First-principles data

Within GGA-PBEsol, RhCo [P-3m1] is found to have an elastic constant C13 of 137.4 GPa, an elastic constant C33 of 479.6 GPa, an elastic constant C44 of 116.6 GPa, a maximum local spin moment of 1.744 μB, a Poisson's ratio (Voigt–Reuss–Hill average) of 0.272 and a vL (polycrystal) of 6.335 km/s. Pb6Sn2Se2AsTe5 [R3m, #160] (middle pair) was studied in r²SCAN (remark: doubtful: the cell, or its vacuum, may be too small for this result), where its pair interaction energy E_int (negative values indicate attraction) equals 0.188 eV. The (110) surface plane of zircon-type scandium arsenate (thickness t = 7.1 Å) was studied in LDA, where its ionisation energy equals 8.0 eV. Ga-site Cd (site 1 of 4) in Ga4Al4NP7 [P1, #1] (1-in-8 replacement) was studied in HSE06 (remark: doubtful), where its net spin magnetic moment per cell equals 0.000 μB and its maximum local spin moment equals 0.000 μB. Within vdW-DF-C09, CrMoPt6 intermetallic [P-6m2, #187] is found to have a formation energy from the elements of -0.2 eV/atom. The (001) surface of Ta5Mo2 [C2/m] (14.3 Å film) was studied in r²SCAN, where its workfunction equals 3.7 eV. Within r²SCAN, Cd2OS [I-42d] is found to have a cell volume per atom of 20 A^3/atom. Within HSE06, Mo2WAl intermetallic [P4/mmm, #123] is found to have a calculated band gap of 0.0 eV. The (110) surface plane of nickel arsenide Ni5As [C2/m, #12] (thickness t = 4.1 Å) was studied in r²SCAN, where its specific surface energy equals 1.7 J/m². The (001) surface plane of titanium ruthenium oxide TiRuO3 [P21/m, #11] (thickness t = 13.4 Å) was studied in GGA-PBEsol, where its electron affinity χ equals 4.6 eV. Within r2SCAN+D3(BJ), O-site S (site 1 of 4) in vesignieite BaH2Cu3V2O10 [C2/m, #12] (1-in-20 replacement) (remark: not the ground state) is found to have a net spin magnetic moment per cell of 6 μB and a maximum local spin moment of 0.723 μB. Ge-site Al (site 1 of 3) in GeSiCSn [Cm, #8] (1-in-6 replacement) was studied in HSE06, where its substitutional energy equals 0.8 eV. Within r2SCAN+rVV10+SOC, Cd-site Ta in B1 cadmium selenide (1-in-27 replacement) is found to have a substitutional energy of 0.9 eV. Within r²SCAN, the (001) surface of Sc3Se [Cmcm] (12.7 Å film) is found to have a DOS near EF (about ±0.2 eV) of 1.135 states/eV per atom. Cd-site Ag in CdZnSi2As4 [I-4, #82] (1-in-5 replacement) was studied in HSE06, where its calculated max. energy gap near EF equals 1.475 eV and its calculated E_LUMO − E_HOMO equals 0.000 eV. A neutral Zr interstitial in zirconium tantalum vanadium germanide ZrTaV2Ge2 [P4mm, #99] (24-atom supercell) was studied in r²SCAN, where its largest atomic shift in the host crystal equals 0.771 Å. Within r²SCAN, Zr-site Pb in yttrium zirconium tantalum nitride Y3Zr3TaN8 [R-3m, #166] (1-in-12 replacement) is found to have a DOS near EF (about ±0.4 eV) of 0.173 states/eV per atom. Ca-site Na in barium calcium telluride BaCaTe4 [P4/nbm, #125] (1-in-8 replacement) was studied in LDA, where its calculated E_LUMO − E_HOMO equals 0.000 eV. Mg-site Ag in zinc blende magnesium selenide [F-43m, #216] (1-in-27 replacement) was studied in r²SCAN, where its net spin magnetic moment per cell equals 1 μB and its maximum local spin moment equals 0.176 μB. Within MGGAC, the (11-20) surface plane of PtB (platinum monoboride) [P-3m1, #164] (thickness t = 6.1 Å) is found to have a DOS near EF (about ±0.2 eV) of 0.252 states/eV per atom. Within GGA-PBEsol, a freestanding sheet of CoFCl is found to have a maximum local spin moment of 2.502 μB. A neutral B interstitial in Sr2Zn4AlGe3 [P-4m2] (30-atom cell) was studied in GGA-PBEsol, where its DOS near EF (about ±0.4 eV) equals 0.237 states/eV per atom. Within MACE-MPA-0 (machine-learned potential), the (100) surface plane of strontium magnesium oxide SrMg2O3 [Immm, #71] (thickness t = 5.0 Å) is found to have a specific surface energy of 1.4 J/m². The (110) surface plane of TaCoAl2 intermetallic [P4/mmm, #123] (thickness t = 6.0 Å) was studied in LDA (remark: doubtful: it includes the strain energy of another functional's geometry), where its specific surface energy equals 2.7 J/m².